At the PBEsol on r²SCAN geometries level, Be impurity in Al3Ti (I4/mmm) (rich limits from the elemental reference phases or the onset of spontaneous vacancy formation, neglecting secondary compound phases) (remark: the same calculation in r2SCAN missed its lab check; this route is in doubt) shows an equilibrium activation energy Q for diffusion via Al vacancies in the Ti-rich limit, measured from its lowest-energy site of 3.05 eV and an equilibrium activation energy for diffusion by the Al vacancy mechanism, relative to its most stable site (Al-rich limit) of 3.59 eV.